Compound	Method	Remark	Energy of the substitutional Mo above the most stable state of Mo there [eV]	Energy of the pair of substitutional Mo and a vacancy on Cu sites above the most stable state of Mo there [eV]
Mo diffusion in bulk Cu	r2SCAN	this method missed its lab check	0.00	1.12